{"formula": "Au4Pt4Rh", "sg": "I4/mmm, #139", "xc": "PBEsol+DMFT", "maximum long-time d-shell magnetic moment in the paramagnetic phase [μB]": 0.313, "largest instantaneous d-shell magnetic moment [μB]": 1.281, "quasiparticle mass enhancement": 1.115}
{"formula": "GaAlIn2Se4", "sg": "I-42m, #121", "case": "using the In2AlGaTe4 cell parameters", "xc": "PBEsol", "remark": "without LO-TO splitting", "highest optical phonon frequency at Γ [cm^-1]": 335}
{"formula": "GaBAsSb", "sg": "Pmm2, #25", "xc": "r²SCAN+SOC", "remark": "doubtful: it includes the strain energy of another functional's geometry", "formation energy from the elements [eV per atom]": 0.10}
{"formula": "HfTi5N6", "sg": "P4/mmm", "xc": "PBEsol", "DOS near E_F (about ±0.4 eV) [states/eV per atom]": 0.388}